Computed values

scalar-relativistic LDA run on neutral Be atom interacting with a neutral Pd atom in vacuum, vs. Ecm, classical scattering on the repulsive part of V(r), lowest state found (remark: not checked against measurements) finished: momentum-transfer cross section at 100 eV = 2.16 Å², momentum-transfer cross section at 300 eV = 1.21 Å², momentum-transfer cross section at 1000 eV = 0.543 Å², momentum-transfer cross section at 3000 eV = 0.229 Å²
scalar-relativistic MP2 run on neutral Cl atom interacting with a neutral Te atom in vacuum, vs. Ecm, classical scattering on the repulsive part of V(r), lowest state found (remark: not checked against measurements) finished: momentum-transfer cross section at 100 eV = 4.59 Å², momentum-transfer cross section at 300 eV = 2.73 Å², momentum-transfer cross section at 1000 eV = 1.39 Å²
scalar-relativistic CCSD(T) run on neutral Zn atom interacting with a neutral In atom in vacuum, vs. Ecm, classical scattering on the repulsive part of V(r), lowest state found (remark: not checked against measurements) finished: momentum-transfer cross section at 100 eV = 4.44 Å², momentum-transfer cross section at 300 eV = 2.85 Å²
scalar-relativistic CCSD(T) run on neutral Cl atom interacting with a neutral La atom in vacuum, vs. Ecm, classical scattering on the repulsive part of V(r), lowest state found (remark: not checked against measurements) finished: momentum-transfer cross section at 100 eV = 4.81 Å², momentum-transfer cross section at 300 eV = 2.87 Å², momentum-transfer cross section at 1000 eV = 1.40 Å², momentum-transfer cross section at 3000 eV = 0.682 Å²
scalar-relativistic Hartree-Fock run on neutral C atom interacting with a neutral As atom in vacuum, vs. Ecm, classical scattering on the repulsive part of V(r), lowest state found (remark: not checked against measurements) finished: momentum-transfer cross section at 100 eV = 2.33 Å², momentum-transfer cross section at 300 eV = 1.26 Å², momentum-transfer cross section at 1000 eV = 0.577 Å², momentum-transfer cross section at 3000 eV = 0.242 Å²
scalar-relativistic Hartree-Fock run on neutral Br atom interacting with a neutral La atom in vacuum, vs. Ecm, classical scattering on the repulsive part of V(r), lowest state found (remark: not checked against measurements) finished: momentum-transfer cross section at 100 eV = 5.76 Å², momentum-transfer cross section at 300 eV = 3.48 Å², momentum-transfer cross section at 1000 eV = 1.84 Å², momentum-transfer cross section at 3000 eV = 0.967 Å²
scalar-relativistic MP2 run on neutral V atom interacting with a neutral Y atom in vacuum, vs. Ecm, classical scattering on the repulsive part of V(r), lowest state found (remark: not checked against measurements; less sure, as one determinant describes the pair poorly; far from CCSD(T), as second order isn't enough) finished: momentum-transfer cross section at 100 eV = 3.84 Å², momentum-transfer cross section at 300 eV = 2.42 Å², momentum-transfer cross section at 1000 eV = 1.31 Å², momentum-transfer cross section at 3000 eV = 0.650 Å²
scalar-relativistic Hartree-Fock run on neutral Be atom interacting with a neutral Nb atom in vacuum, vs. Ecm, classical scattering on the repulsive part of V(r), lowest state found (remark: not checked against measurements) finished: momentum-transfer cross section at 100 eV = 2.28 Å², momentum-transfer cross section at 300 eV = 1.21 Å², momentum-transfer cross section at 1000 eV = 0.531 Å², momentum-transfer cross section at 3000 eV = 0.213 Å²
scalar-relativistic ωB97M-V run on neutral Cl atom interacting with a neutral Rb atom in vacuum, vs. Ecm, classical scattering on the repulsive part of V(r), lowest state found (remark: not checked against measurements) finished: momentum-transfer cross section at 100 eV = 4.25 Å², momentum-transfer cross section at 300 eV = 2.46 Å², momentum-transfer cross section at 1000 eV = 1.16 Å², momentum-transfer cross section at 3000 eV = 0.553 Å²
scalar-relativistic LDA run on neutral Se atom interacting with a neutral Sn atom in vacuum, vs. Ecm, classical scattering on the repulsive part of V(r), lowest state found (remark: not checked against measurements) finished: momentum-transfer cross section at 100 eV = 4.70 Å², momentum-transfer cross section at 300 eV = 3.02 Å², momentum-transfer cross section at 1000 eV = 1.71 Å², momentum-transfer cross section at 3000 eV = 0.890 Å²
scalar-relativistic Hartree-Fock run on neutral I atom interacting with a neutral Os atom in vacuum, vs. Ecm, classical scattering on the repulsive part of V(r), lowest state found (remark: not checked against measurements) finished: momentum-transfer cross section at 100 eV = 5.92 Å², momentum-transfer cross section at 300 eV = 3.85 Å², momentum-transfer cross section at 1000 eV = 2.20 Å², momentum-transfer cross section at 3000 eV = 1.23 Å²
scalar-relativistic PBE0 run on neutral Sc atom interacting with a neutral Rb atom in vacuum, vs. Ecm, classical scattering on the repulsive part of V(r), lowest state found (remark: not checked against measurements) finished: momentum-transfer cross section at 100 eV = 4.36 Å², momentum-transfer cross section at 300 eV = 2.54 Å², momentum-transfer cross section at 1000 eV = 1.26 Å², momentum-transfer cross section at 3000 eV = 0.605 Å²
scalar-relativistic Hartree-Fock run on an isolated pair of neutral K and Xe atoms, lowest electronic state found, classical scattering by the repulsive part of the potential, by centre-of-mass energy (remark: not checked against measurements) finished: momentum-transfer cross section at 100 eV = 5.54 Å², momentum-transfer cross section at 300 eV = 3.10 Å², momentum-transfer cross section at 1000 eV = 1.48 Å², momentum-transfer cross section at 3000 eV = 0.721 Å²
scalar-relativistic r2SCAN run on neutral Rh atom interacting with a neutral Bi atom in vacuum, vs. Ecm, classical scattering on the repulsive part of V(r), lowest state found (remark: not checked against measurements) finished: momentum-transfer cross section at 100 eV = 5.76 Å², momentum-transfer cross section at 300 eV = 3.79 Å², momentum-transfer cross section at 1000 eV = 2.18 Å², momentum-transfer cross section at 3000 eV = 1.22 Å²
scalar-relativistic ωB97M-V run on neutral Tc atom interacting with a neutral Sn atom in vacuum, vs. Ecm, classical scattering on the repulsive part of V(r), lowest state found (remark: not checked against measurements) finished: momentum-transfer cross section at 100 eV = 5.31 Å², momentum-transfer cross section at 300 eV = 3.36 Å², momentum-transfer cross section at 1000 eV = 1.88 Å², momentum-transfer cross section at 3000 eV = 1.03 Å²
scalar-relativistic CCSD(T) run on an isolated pair of neutral Ga and Sn atoms, lowest electronic state found, classical scattering by the repulsive part of the potential, by centre-of-mass energy (remark: not checked against measurements) finished: momentum-transfer cross section at 100 eV = 4.47 Å², momentum-transfer cross section at 300 eV = 2.89 Å²
scalar-relativistic LDA run on neutral Na atom interacting with a neutral Te atom in vacuum, vs. Ecm, classical scattering on the repulsive part of V(r), lowest state found (remark: not checked against measurements) finished: momentum-transfer cross section at 100 eV = 3.60 Å², momentum-transfer cross section at 300 eV = 2.19 Å², momentum-transfer cross section at 1000 eV = 1.09 Å²
scalar-relativistic r2SCAN run on neutral Si atom interacting with a neutral Sr atom in vacuum, vs. Ecm, classical scattering on the repulsive part of V(r), lowest state found (remark: not checked against measurements) finished: momentum-transfer cross section at 100 eV = 3.98 Å², momentum-transfer cross section at 300 eV = 2.25 Å², momentum-transfer cross section at 1000 eV = 1.07 Å², momentum-transfer cross section at 3000 eV = 0.498 Å²
scalar-relativistic Hartree-Fock run on free pair of neutral helium atoms, vs. Ecm, classical scattering on the repulsive part of V(r), lowest state found (remark: the same calculation in r2SCAN missed its lab check on noble gases' repulsion below 80 eV) finished: momentum-transfer cross section at 100 eV = 0.310 Å², momentum-transfer cross section at 300 eV = 0.0826 Å²
scalar-relativistic MP2 run on neutral Mg atom interacting with a neutral V atom in vacuum, vs. Ecm, classical scattering on the repulsive part of V(r), lowest state found (remark: not checked against measurements; less sure, as one determinant describes the pair poorly) finished: momentum-transfer cross section at 100 eV = 3.03 Å², momentum-transfer cross section at 300 eV = 1.63 Å², momentum-transfer cross section at 1000 eV = 0.729 Å², momentum-transfer cross section at 3000 eV = 0.327 Å²
scalar-relativistic PBE0 run on neutral O atom interacting with a neutral Sb atom in vacuum, vs. Ecm, classical scattering on the repulsive part of V(r), lowest state found (remark: not checked against measurements) finished: momentum-transfer cross section at 100 eV = 3.13 Å², momentum-transfer cross section at 300 eV = 1.84 Å², momentum-transfer cross section at 1000 eV = 0.902 Å², momentum-transfer cross section at 3000 eV = 0.410 Å²
scalar-relativistic Hartree-Fock run on neutral Te atom interacting with a neutral Lu atom in vacuum, vs. Ecm, classical scattering on the repulsive part of V(r), lowest state found (remark: not checked against measurements) finished: momentum-transfer cross section at 100 eV = 5.83 Å², momentum-transfer cross section at 300 eV = 3.66 Å², momentum-transfer cross section at 1000 eV = 2.06 Å², momentum-transfer cross section at 3000 eV = 1.16 Å²
scalar-relativistic r2SCAN run on neutral Os atom interacting with a neutral Bi atom in vacuum, vs. Ecm, classical scattering on the repulsive part of V(r), lowest state found (remark: not checked against measurements) finished: momentum-transfer cross section at 100 eV = 6.10 Å², momentum-transfer cross section at 300 eV = 4.05 Å², momentum-transfer cross section at 1000 eV = 2.38 Å², momentum-transfer cross section at 3000 eV = 1.38 Å²
scalar-relativistic MP2 run on neutral Be atom interacting with a neutral Xe atom in vacuum, vs. Ecm, classical scattering on the repulsive part of V(r), lowest state found (remark: not checked against measurements) finished: momentum-transfer cross section at 100 eV = 2.91 Å², momentum-transfer cross section at 300 eV = 1.49 Å²
scalar-relativistic CCSD(T) run on neutral P atom interacting with a neutral Rh atom in vacuum, vs. Ecm, classical scattering on the repulsive part of V(r), lowest state found (remark: not checked against measurements) finished: momentum-transfer cross section at 100 eV = 3.60 Å², momentum-transfer cross section at 300 eV = 2.29 Å², momentum-transfer cross section at 1000 eV = 1.18 Å², momentum-transfer cross section at 3000 eV = 0.568 Å²
scalar-relativistic LDA run on neutral F atom interacting with a neutral Kr atom in vacuum, vs. Ecm, classical scattering on the repulsive part of V(r), lowest state found (remark: not checked against measurements) finished: momentum-transfer cross section at 100 eV = 2.68 Å², momentum-transfer cross section at 300 eV = 1.63 Å², momentum-transfer cross section at 1000 eV = 0.790 Å², momentum-transfer cross section at 3000 eV = 0.354 Å²
scalar-relativistic CCSD(T) run on an isolated pair of neutral K and Ru atoms, lowest electronic state found, classical scattering by the repulsive part of the potential, by centre-of-mass energy (remark: not checked against measurements; less sure, as one determinant describes the pair poorly) finished: momentum-transfer cross section at 100 eV = 3.89 Å², momentum-transfer cross section at 300 eV = 2.41 Å², momentum-transfer cross section at 1000 eV = 1.30 Å², momentum-transfer cross section at 3000 eV = 0.639 Å²
scalar-relativistic r2SCAN run on neutral C atom interacting with a neutral Y atom in vacuum, vs. Ecm, classical scattering on the repulsive part of V(r), lowest state found (remark: not checked against measurements) finished: momentum-transfer cross section at 100 eV = 2.48 Å², momentum-transfer cross section at 300 eV = 1.45 Å², momentum-transfer cross section at 1000 eV = 0.662 Å², momentum-transfer cross section at 3000 eV = 0.285 Å²
scalar-relativistic MP2 run on neutral Ar atom interacting with a neutral Tl atom in vacuum, vs. Ecm, classical scattering on the repulsive part of V(r), lowest state found (remark: not checked against measurements) finished: momentum-transfer cross section at 100 eV = 4.77 Å², momentum-transfer cross section at 300 eV = 2.87 Å², momentum-transfer cross section at 1000 eV = 1.54 Å²
scalar-relativistic MP2 run on neutral Mg atom interacting with a neutral Rh atom in vacuum, vs. Ecm, classical scattering on the repulsive part of V(r), lowest state found (remark: not checked against measurements) finished: momentum-transfer cross section at 100 eV = 3.49 Å², momentum-transfer cross section at 300 eV = 2.10 Å², momentum-transfer cross section at 1000 eV = 1.04 Å², momentum-transfer cross section at 3000 eV = 0.495 Å²
scalar-relativistic PBE0 run on neutral Ne atom interacting with a neutral Tc atom in vacuum, vs. Ecm, classical scattering on the repulsive part of V(r), lowest state found (remark: not checked against measurements) finished: momentum-transfer cross section at 100 eV = 3.11 Å², momentum-transfer cross section at 300 eV = 1.77 Å², momentum-transfer cross section at 1000 eV = 0.907 Å², momentum-transfer cross section at 3000 eV = 0.423 Å²
scalar-relativistic PBE0 run on neutral C atom interacting with a neutral Zr atom in vacuum, vs. Ecm, classical scattering on the repulsive part of V(r), lowest state found (remark: not checked against measurements) finished: momentum-transfer cross section at 100 eV = 2.45 Å², momentum-transfer cross section at 300 eV = 1.45 Å², momentum-transfer cross section at 1000 eV = 0.668 Å², momentum-transfer cross section at 3000 eV = 0.289 Å²